bare TiN(100), C atom (bonded to O and W, and to Ti of the surface) of intact adsorbed W(CO)6, coverage 0.86 per nm² by r2SCAN+rVV10 → C–O bond length 1.24 Å, C–W bond length 2.23 Å, carbon–titanium bond distance to the surface 2.13 Å, height above the topmost non-hydrogen atom of the adsorbate-free surface 1.9 Å
bare Ru(0001), C atom (bonded to O and Ru, and to 3 Ru of the surface; one of 2 alike) of intact adsorbed RuCpEt(CO)2, coverage 0.99 per nm² by r2SCAN+rVV10 (remark: at best metastable, as a reacted form is lower) → C–O bond length 1.25 Å, C–Ru bond length 1.99 Å, closest C–Ru contact distance to the surface 2.13 Å, longest C–Ru bond length to the surface 2.23 Å, height above the topmost non-hydrogen atom of the adsorbate-free surface 1.6 Å
gaseous tetrakis(tert-butoxo)titanium (Ti(OtBu)4), C atom (bonded to O and 3 C; one of 4 alike), isolated molecule by r2SCAN+rVV10 → C–O bond length 1.42 Å, shortest C–C bond 1.52 Å, maximum bond distance r_max(C–C) 1.53 Å
clean GaN(10-10), C atom (in C5H7O2; bonded to O and 2 C; one of 2 alike) of reacted acetylacetone (enol) (split into C5H7O2 (on Ga) and H (on N)), adsorbed at a surface density of 1.01 × 10¹⁴ per cm² by r2SCAN+rVV10 (remark: other products may be lower) → C–O bond length 1.29 Å, shortest C–C bond 1.39 Å, maximum bond distance r_max(C–C) 1.49 Å, height above the topmost non-hydrogen atom of the adsorbate-free surface 2.5 Å
m-HfO2, carbon substituting for oxygen paired with strontium substituting for hafnium, q = -2, 3-coordinate O site, point group C1 by r2SCAN meta-GGA → C-O bond distance at the defect site 1.618 Å, net μ_spin 0 Bohr magnetons
low quartz (SiO2), carbon substituting for silicon paired with gallium substituting for silicon, defect charge -1, C1 point symmetry by RPBE at r2SCAN's lattice → d_min(C–O) at the defect 1.340 Å
clean NiAl(110), C atom (in CO; bonded to O, and to Ni of the surface) of reacted Cr(CO)6 (split into C5CrO5 (on Al and Ni) and CO (on Ni)), adsorbed at a surface density of 1.08 × 10¹⁴ per cm² by r2SCAN+rVV10 (remark: other products may be lower) → C–O bond length 1.15 Å, carbon–nickel bond distance to the surface 1.75 Å, height above the topmost non-hydrogen atom of the adsorbate-free surface 1.7 Å
beta-Ga2O3 in C2/m, interstitial C, charge 0, at a 3-fold site of O, C1 symmetry by RPBE at r2SCAN's lattice → C-O bond distance at the defect site 1.263 Å
pristine W(110), C atom (bonded to O and Mo; one of 3 alike) of intact adsorbed Mo(CO)6, adsorbed at a surface density of 0.88 × 10¹⁴ per cm² by r2SCAN+rVV10 (remark: at best metastable, as a reacted form is lower) → C–O bond length 1.14 Å, C–Mo bond length 2.07 Å, height above the topmost non-hydrogen atom of the adsorbate-free surface 3.7 Å
bare α-Al2O3(0001), C atom (bonded to O and 2 C, and to O of the surface) of intact adsorbed hexafluoroacetylacetone (enol), coverage 0.73 per nm² by r2SCAN+rVV10 (remark: at best metastable, as a reacted form is lower; a bond of the surface opens) → C–O bond length 1.39 Å, shortest C–C bond 1.50 Å, maximum bond distance r_max(C–C) 1.56 Å, carbon–oxygen bond distance to the surface 1.46 Å, height above the topmost non-hydrogen atom of the adsorbate-free surface 1.8 Å
bare Cu(111), C atom (in CO; bonded to O, and to 3 Cu of the surface) of reacted Fe(CO)5 (split into C4FeO4 (on Cu) and CO (on Cu)), coverage 1.14 per nm² by r2SCAN+rVV10 (remark: other products may be lower) → C–O bond length 1.16 Å, closest C–Cu contact distance to the surface 2.01 Å, longest C–Cu bond length to the surface 2.06 Å, height above the topmost non-hydrogen atom of the adsorbate-free surface 1.5 Å